Simulation summary

formula	case	functional	remark	ground-state intrinsic atomic orbital (IAO) charge on the silicon atom [e]
(001)Si/SiO<sub>2</sub> structure (model no. 3)	Si atom (bonded to 4 Si at 2.43 to 2.51 Å; 1.8 Å from the defect's centre; 3.4 Å into the Si from the interface) at a Si vacancy with added H (charge 0; spin moment 1 μB; 3.0 Å into the Si from the interface) in a stack	DFT-HSE06	one small model of the interface; atoms move off their sites	-0.10
SiO<sub>2</sub> on (001)-oriented Si<sub>0.5</sub>Ge<sub>0.5</sub> strained to match the silicon lattice	Si atom (bonded to 1 H at 1.62 Å, 2 Si at 2.33 to 2.34 Å and 2 Ge at 2.37 to 2.58 Å; bonded to the added H; 8.9 Å into the Si0.5Ge0.5 from the interface) at interstitial H (charge -1; 7.9 Å into the Si0.5Ge0.5 from the interface) in a stack	DFT-HSE06	one small model of the interface; the alloy is an ordered stand-in	0.13
amorphous-SiO<sub>2</sub>/β-Ga<sub>2</sub>O<sub>3</sub>(-201) stack	Si atom (bonded to 4 O at 1.60 to 1.74 Å; 2.9 Å from the defect's centre; 0.3 Å into the amorphous SiO2 from the interface) at an O vacancy (charge 0; 1.3 Å into the amorphous SiO2 from the interface) in a stack	DFT-HSE06	one small model of the interface	1.81
orthorhombic Hf<sub>0.5</sub>Zr<sub>0.5</sub>O<sub>2</sub>(100) slab supported on non-crystalline SiO<sub>2</sub>	Si atom (bonded to 3 O at 1.60 to 1.63 Å and 1 Si at 2.38 Å; 1.4 Å from the defect's centre; 4.9 Å into the amorphous SiO2 from the interface) at an O vacancy (charge 0; 5.7 Å into the amorphous SiO2 from the interface) in a stack	DFT-HSE06	one small model of the interface; the alloy is an ordered stand-in	1.38